Calculated properties

When orthorhombic WV$_{3}$O$_{8}$ (Immm) is calculated with r²SCAN (remark: doubtful: the cell and its end members may not have kept one structure), the enthalpy of mixing ΔH$_{mix}$ from the P42/mnm end members VO$_{2}$ and WO$_{2}$ is -95.07 meV per atom.